First-principles data

compound & case & method & remark & log10 of an upper bound on the high-pressure rate constant in s⁻¹ at 200 °C & log10 of an upper bound on the high-pressure rate constant in s⁻¹ at 300 °C & log10 of an upper bound on the high-pressure rate constant in s⁻¹ at 400 °C \\
\hline
gas-phase reaction Ru(PF3)3 → Ru(PF3)2 + PF3 & - & a collision-limit estimate on r2SCAN-D4//PBE0-D3(BJ) & not checked against measurements; a ground state's spin is unsure & -0.8 & 2.6 & 5.0 \\
gas-phase reaction TiCl3(Me-amd) → TiCl3 + Me-amd & Me-amd: N,N'-dimethylacetamidinato & a collision-limit estimate on ωB97M(2)//PBE0-D3(BJ) & not checked against measurements & -20.4 & -13.5 & -8.7 \\